Calculated properties

Si3N4 on the polar planes of Al0.25Ga0.75N, Al atom (bonded to 3 N at 1.84 Å; 0.0 Å from the defect's centre; 1.2 Å into the Al0.25Ga0.75N from the interface at the metal face (0001) of Al0.25Ga0.75N) at an Al dangling bond (backed by three N) (charge +1; 1.2 Å into the Al0.25Ga0.75N from the interface at the metal face (0001) of Al0.25Ga0.75N) in a stack by PBEsol ΔSCF on HSE06 geometries (remark: atoms' shifts narrowly missed their lab check; one small model of the interface; the frozen core made Al's shifts 12% off in test molecules) => Al 2p core-level shift (CLS) from the mean binding energy inside the Al0.25Ga0.75N in the absence of the defect 1.18 eV, initial-state Al 2p CLS vs. the mean line of the defect-free Al0.25Ga0.75N interior 1.21 eV, core-hole relaxation part of the Al 2p chemical shift with respect to the mean line inside the defect-free Al0.25Ga0.75N -0.03 eV
alpha-aluminum oxide [R-3c], Na substitutional on Al, charge -2, atom: Al with 6 O at 1.89 to 1.93 Å, 2.7 Å from the defect by HSE06 ΔSCF on r²SCAN geometries (remark: such values missed their lab check, which had only other elements) => ΔE_B(Al 2p) relative to the perfect crystal -1.14 eV
wurtzite aluminum nitride [P6_3mc], Ga substitutional on Al, charge 0, atom: Al with 4 N at 1.88 to 1.90 Å, 3.1 Å from the defect by PBEsol ΔSCF on r²SCAN geometries (remark: such values missed their lab check, which had only other elements) => ΔE_B(Al 2p) relative to the perfect crystal -0.03 eV
IGZO [P2/m], complex formed by an Al substitutional on Ga and a native O interstitial, Ga and Zn ordered in rows, charge -2, atom: Al with 5 O at 1.74 to 2.12 Å, part of the defect by PBEsol ΔSCF on r²SCAN geometries (remark: such values missed their lab check, which had only other elements) => Al 2p core-level shift with respect to Al_Ga in the 0 charge state -0.95 eV
Al2O3/Al0.25Ga0.75N(0001) stack, Al atom (bonded to 3 O at 1.75 to 1.85 Å and 1 Al at 2.66 Å; 1.7 Å from the defect's centre; 4.6 Å into the amorphous Al2O3 from the interface at the Ga face (0001) of Al0.25Ga0.75N) at an O vacancy (charge 0; 4.8 Å into the amorphous Al2O3 from the interface at the Ga face (0001) of Al0.25Ga0.75N) in a stack by PBEsol ΔSCF on HSE06 geometries (remark: atoms' shifts narrowly missed their lab check; one small model of the interface; the glass has partly ordered; atoms move off their sites; the frozen core made Al's shifts 12% off in test molecules; includes this model's interface dipole) => Al 2p core-level shift (CLS) from the mean binding energy inside the Al0.25Ga0.75N in the absence of the defect 0.25 eV, initial-state Al 2p CLS vs. the mean line of the defect-free Al0.25Ga0.75N interior 0.05 eV, core-hole relaxation part of the Al 2p chemical shift with respect to the mean line inside the defect-free Al0.25Ga0.75N 0.20 eV
amorphous Al2O3 on amorphous SiO2, Al atom (bonded to 3 O at 1.73 to 1.88 Å; 1.6 Å from the defect's centre; 1.1 Å into the amorphous Al2O3 from the interface) at an O vacancy (charge 0; 1.2 Å into the amorphous Al2O3 from the interface) in a stack by HSE06 ΔSCF (remark: atoms' shifts narrowly missed their lab check; one small model of the interface; the frozen core made Al's shifts 12% off in test molecules) => ΔE_B(Al 2p) relative to the same atom in the defect-free system -1.21 eV
amorphous Al2O3/monolayer WSe2 stack, Al atom (bonded to 5 O at 1.84 to 2.03 Å; 5.8 Å into the amorphous Al2O3 from the interface) in a stack by HSE06 ΔSCF on HSE06+D3(BJ) geometries (remark: atoms' shifts narrowly missed their lab check; one small model of the interface; the frozen core made Al's shifts 12% off in test molecules) => Al 2p CLS vs. mean BE inside a-Al2O3 0.45 eV
a-ZrO2/a-Al2O3 stack, Al atom (bonded to 5 O at 1.78 to 1.97 Å; 1.7 Å from the defect's centre; 3.0 Å into the amorphous Al2O3 from the interface) at an O vacancy (charge +2; 3.1 Å into the amorphous Al2O3 from the interface) in a stack by PBEsol ΔSCF on HSE06 geometries (remark: atoms' shifts narrowly missed their lab check; one small model of the interface; includes a wider rearrangement of the stack; atoms move off their sites; the defect has rebonded away from its first site; the frozen core made Al's shifts 12% off in test molecules) => ΔE_B(Al 2p) relative to the same atom in the defect-free system 1.04 eV, ΔE_B^initial(Al 2p) vs. the same atom without the defect 1.08 eV, ΔE_B^final(Al 2p), screening term only, vs. the same atom without the defect -0.04 eV
amorphous Al2O3 between TaN(001) electrodes with 4.8 more O per nm², Al atom (bonded to 5 O at 1.78 to 1.95 Å; 3.3 Å into the amorphous Al2O3 from the electrode's outer plane) in a stack by LAK ΔSCF on r²SCAN geometries (remark: atoms' shifts narrowly missed their lab check; one small model of the interface; the stack has a lower, rebuilt form; the shift's zero is unsure by a few tenths of an eV; the frozen core made Al's shifts 12% off in test molecules) => E_B − ⟨E_B⟩ for Al 2p (average taken in amorphous Al2O3, 3–5.5 Å from the metal) -0.22 eV
Ga-terminated GaAs(001)/Al2O3 heterostructure, Al atom (bonded to 5 O at 1.84 to 2.05 Å; 1.8 Å into the amorphous Al2O3 from the interface) in a stack by PBEsol ΔSCF on HSE06 geometries (remark: atoms' shifts narrowly missed their lab check; one small model of the interface; the frozen core made Al's shifts 12% off in test molecules) => Al 2p CLS vs. mean BE inside a-Al2O3 0.50 eV, Al 2p BE shift due to initial-state effects, relative to the average BE inside the a-Al2O3 layer 0.83 eV, final-state screening component of the Al 2p XPS shift from the mean line in the bulk-like region of the amorphous Al2O3 -0.33 eV
a-Al2O3/a-InGaZn4O7 stack, Al atom (bonded to 5 O at 1.82 to 1.97 Å; 2.6 Å from the defect's centre; 1.9 Å into the amorphous Al2O3 from the interface) at interstitial H (charge +1; 1.1 Å into the amorphous Al2O3 from the interface) in a stack by r²SCAN ΔSCF on HSE06 geometries (remark: atoms' shifts narrowly missed their lab check; one small model of the interface; the frozen core made Al's shifts 12% off in test molecules) => ΔE_B(Al 2p) relative to the same atom in the defect-free system 0.85 eV
TiN(001)–amorphous Al2O3–TiN(001) junction with O added at an areal density of 5.2 nm⁻², Al atom (bonded to 4 O at 1.76 to 1.87 Å; bonded to the added O; 3.2 Å into the amorphous Al2O3 from the electrode's outer plane) at interstitial O (2.1 Å into the amorphous Al2O3 from the electrode's outer plane) in a stack by r²SCAN ΔSCF (remark: atoms' shifts narrowly missed their lab check; one small model of the interface; the stack has a lower, rebuilt form; includes a wider rearrangement of the stack; atoms move off their sites; the frozen core made Al's shifts 12% off in test molecules) => ΔE_B(Al 2p) relative to the same atom in the defect-free system 0.32 eV